DFT results

Calculations on the mercury selenide HgSe3 [C2] (temperature: 600, bands: hse06, carriers: electrons, doping: 19) with strained cells' stresses (r2SCAN+rVV10) yield a longitudinal modulus C_L as entered in AMSET of 41 GPa.

Calculations on the magnesium aluminum tin sulfide MgAl2SnS5 [P-3m1] with HSE06 yield a theoretical direct band gap of 1.87 eV and a bandgap calculated with spin–orbit coupling (SOC) of 1.06 eV.

With r2SCAN+rVV10, we obtain for the magnesium copper zinc germanide Mg4Cu3ZnGe4 [P-43m] a photon-energy span of the optically clear window above the lowest-lying plasmon mode of 0.00 eV, a width of the photon-energy interval showing hyperbolic behaviour of 0.00 eV, a chroma C* of 32, a CIE L* of 52, a color coordinate a* of 9 and a CIELAB b* of -31.

With r2SCAN+U, we obtain for the cesium cobalt tin oxide Cs2CoSnO4 [I-4] a bulk modulus B_0 of 54 GPa.

Calculations on Pd3Au2Cd intermetallic [P4/nmm] with r2SCAN yield an unscreened plasma frequency ω_p from the r²SCAN functional of 4.66 eV, an electrical resistivity of a square nanowire 8 nm wide at 300 K (r2SCAN) of 27.4 μΩ-cm, a Ziman resistivity ρ_e-ph at T = 77 K (r²SCAN) of 1.00 μΩ-cm, a Drude scattering time τ at 300 K of 44.4 fs, a temperature coefficient of the phonon-limited resistivity at 300 K in r2SCAN of 0.348 % per K and a resistivity anisotropy ρ_max/ρ_min (r2SCAN) of 1.05.

Calculations on the hafnium germanide HfGe [Pnma] with r2SCAN yield an average volume per atom of 18.1 A^3/atom.

With r2SCAN, we obtain for CdZnGeSe4 [I-4] (carriers: holes, per-atom: 0.1) a r2SCAN T_c for p-type doping of 0.1 holes per atom of 2.0 K, a r2SCAN-based critical temperature for superconductivity in anisotropic theory under p-type doping of 0.1 holes per atom of 2.2 K, an e-ph coupling parameter for 0.1 doped holes per atom using the r²SCAN functional of 0.60 and an ω_log (r2SCAN, 0.1 holes/atom) of 8.9 meV.

With PBEsol, we obtain for a (11-21) slab of thorium platinum silicide ThPt4Si [P6/mmm] a surface energy of 1.60 J m⁻².

Calculations on (OF2)(PF5) [P21] with r2SCAN+rVV10 yield a formation energy per atom of -1.89 eV/atom.

Calculations on a (01-12) slab of Y2Mn3Fe intermetallic [R-3m] with r2SCAN yield an electron work function of 3.29 eV.

Calculations on Ag6Cd3Sb4Se9S3 [R3] with r2SCANh yield a theoretical direct band gap of 1.56 eV, a bandgap calculated with spin–orbit coupling (SOC) of 1.52 eV, a theoretical density of 5.49 g/cm3 and an energy above the convex hull of competing phases of 27 meV atom⁻¹.

Calculations on Ba3WO6 [Fm-3m] with r2SCAN yield a formation energy per atom of -2.83 eV/atom.

With r2SCAN, we obtain for Sc4S3Cl2 [R-3m] an average volume per atom of 19.8 A^3/atom.

With r2SCAN, we obtain for NaMgBrCl2 [Pnma] a theoretical direct band gap of 4.98 eV.

With Meep, on r2SCAN with the gap of HSE06, we obtain for the strontium lutetium tantalum nitride Sr2LuTaN4 [P2/c] an extinction ratio of the wire grid at 193 nm of 41.3 dB and a transmittance of the wire-grid polariser at a wavelength of 193 nm of 27 %.

Calculations on YMnAsO6 [P312] with r2SCAN yield an energy advantage of parallel spin alignment over the best alternative arrangement of -4 meV per magnetic atom.

Calculations on CdZn3Sb8O16 [P222] (gap: HSE06, wavelength: 193, period: 100, width: 30, height: 150) with r2SCAN with the gap of HSE06, with independent particles yield a film refractive index at 193 nm of 2.00 and a k_film(193 nm) of 1.23.

Measurements on GaP (F-43m) find a thermal conductivity of 0.8 W/(cm K), or 80 W/(m K) (zincblende, 300 K). With Boltzmann equation in r2SCAN, we obtain for zinc-blende GaP [F-43m] (temperature: 300, grain: 20) an average κ_L at 300 K (BTE, r2SCAN) of 102.25 W/mK, a lattice thermal conductivity along the least conductive direction at 300 K (BTE, r2SCAN) of 102.25 W/mK, a κ_L,max/κ_L,min at 300 K (r2SCAN, BTE) of 1.00, a ⟨Γ/ω⟩ (phonon BTE, r2SCAN, 300 K) of 0.59 %, a ratio of coherence conductivity κ_c to total lattice thermal conductivity κ_L at 300 K (BTE with the r2SCAN functional) of 0.40 % and an average lattice thermal conductivity at 300 K for a grain size of 20 nm (r2SCAN) of 8.1 W/mK.

Calculations on Fe2Rh2As2O9 [Pbam] (temperature: 300) with Boltzmann equation in PET-OMat, on a structure that the potential relaxed and DFT didn't yield a direction-averaged lattice thermal conductivity at 300 K from the phonon BTE with a machine-learning interatomic potential of 6.23 W/mK, a lattice thermal conductivity along the most conductive direction at 300 K from the Boltzmann transport equation with a machine-learned potential of 8.01 W/mK, a lowest principal lattice thermal conductivity (LTC) at 300 K from a phonon BTE calculation with a machine learning potential (MLP) of 5.07 W/mK, a highest-to-lowest directional ratio of lattice thermal conductivity κ_l at 300 K obtained by solving the BTE with a machine learning potential (MLP) of 1.58, a directionally averaged lattice thermal conductivity κ_L of the isotopically pure crystal at 300 K from the phonon BTE with an ML potential of 6.23 W/mK and an average fractional linewidth Γ/ω at T = 300 K from the phonon BTE with an ML potential of 1.80 %.

With HSE06+D3, we obtain for the beryllium tin antimonide BeSnSb2 [I-42d] a formation energy per atom of 0.00 eV/atom.

Calculations on the aluminum niobium oxide AlNb3O6 [P6322] with r2SCAN yield a theoretical density of 6.08 g/cm3, an energy above the convex hull of competing phases of 62 meV atom⁻¹ and an E_coh of 6.70 eV/atom.

Calculations on CoNiSiP [Pmc21] with r2SCAN yield an average volume per atom of 11.6 A^3/atom.

With r2SCANh, we obtain for ZnAsP [Pna21] an ε_∞ of 8.83, a wavenumber of the lowest optical phonon at the Γ point of 71 cm-1 and a max. Gamma-point phonon frequency (incl. LO/TO splitting) of 398 cm-1.

Calculations on the cadmium beryllium telluride CdBe4Te5 [I-4m2] with r2SCAN+rVV10 yield a theoretical density of 5.32 g/cm3, an energy above the convex hull of competing phases of 34 meV atom⁻¹ and an E_coh of 3.38 eV/atom.